When Zr6Ir5Pd in P2/m is calculated with r2SCAN, the absorption of a small sphere in water (400 to 700 nm) is 17 μm²/μm³ and the absorption of a small sphere in water (700 to 1350 nm) is 4.9 μm²/μm³. When Ca₃In in P6₃/mmc, no. 194 is calculated with r2SCAN, the absorption of a small sphere in water (400 to 700 nm) is 30 μm²/μm³ and the absorption of a small sphere in water (700 to 1350 nm) is 4.9 μm²/μm³. When Sr3Al2Ge3 in Cmcm is calculated with r2SCAN, the absorption of a small sphere in water (400 to 700 nm) is 9.5 μm²/μm³ and the absorption of a small sphere in water (700 to 1350 nm) is 4.0 μm²/μm³. We ran r2SCAN on PdYbZn in Pnma, no. 62 and found that its absorption of a small sphere in water (400 to 700 nm) is 23 μm²/μm³ and its absorption of a small sphere in water (700 to 1350 nm) is 4.8 μm²/μm³. When CuS₃Ti in Pnma, no. 62 is calculated with r2SCAN, the absorption of a small sphere in water (400 to 700 nm) is 18 μm²/μm³ and the absorption of a small sphere in water (700 to 1350 nm) is 11 μm²/μm³. When AlMgRh₂ in P4/mmm, no. 123 is calculated with r2SCAN, the absorption of a small sphere in water (400 to 700 nm) is 21 μm²/μm³ and the absorption of a small sphere in water (700 to 1350 nm) is 7.1 μm²/μm³. When FeRh₂ in P3̄m1, no. 164 is calculated with r2SCAN, the absorption of a small sphere in water (400 to 700 nm) is 9.0 μm²/μm³ and the absorption of a small sphere in water (700 to 1350 nm) is 2.2 μm²/μm³. We ran r2SCAN on AgNa₄ in I4₁/a, no. 88 and found that its absorption of a small sphere in water (400 to 700 nm) is 97 μm²/μm³ and its absorption of a small sphere in water (700 to 1350 nm) is 3.1 μm²/μm³. When AgAu₆Ga in Amm2, no. 38 is calculated with r2SCAN, the absorption of a small sphere in water (400 to 700 nm) is 26 μm²/μm³ and the absorption of a small sphere in water (700 to 1350 nm) is 1.9 μm²/μm³. We ran r²SCAN+rVV10 on AsBaBiNi in P4/nmm, no. 129 and found that its absorption of a small sphere in water (400 to 700 nm) is 27 μm²/μm³ and its absorption of a small sphere in water (700 to 1350 nm) is 3.8 μm²/μm³. When Ir₂RuV in Ama2, no. 40 is calculated with r2SCAN, the absorption of a small sphere in water (400 to 700 nm) is 5.1 μm²/μm³ and the absorption of a small sphere in water (700 to 1350 nm) is 2.7 μm²/μm³. When Ga₂In₅Sn₅ in C2/m, no. 12 is calculated with r2SCAN, the absorption of a small sphere in water (400 to 700 nm) is 4.3 μm²/μm³ and the absorption of a small sphere in water (700 to 1350 nm) is 1.1 μm²/μm³. We ran r2SCAN on Au₄InSc in Cmmm, no. 65 and found that its absorption of a small sphere in water (400 to 700 nm) is 13 μm²/μm³ and its absorption of a small sphere in water (700 to 1350 nm) is 5.8 μm²/μm³. We ran r2SCAN on Mg4Rh in I4/m and found that its absorption of a small sphere in water (400 to 700 nm) is 12 μm²/μm³ and its absorption of a small sphere in water (700 to 1350 nm) is 5.7 μm²/μm³. When Ir₂MnTi in P4/mmm, no. 123 is calculated with r2SCAN, the absorption of a small sphere in water (400 to 700 nm) is 7.4 μm²/μm³ and the absorption of a small sphere in water (700 to 1350 nm) is 3.1 μm²/μm³. When As₇Ca₄Ir₈ in P2₁/m, no. 11 is calculated with r2SCAN, the absorption of a small sphere in water (400 to 700 nm) is 16 μm²/μm³ and the absorption of a small sphere in water (700 to 1350 nm) is 6.5 μm²/μm³.